First-principles data

formula & symmetry & system & functional & D(E) averaged from about 0.4 eV below to about 0.4 eV above E$_F$ [states/eV per atom] \\
\hline
CaScSe$_2$ & P4/nmm & Sc$_{\mathrm{Se}}^{0}$ center (next to 1 Ca and 5 Sc), simulation box of 32 atoms & r2SCAN+SOC & 0.453 \\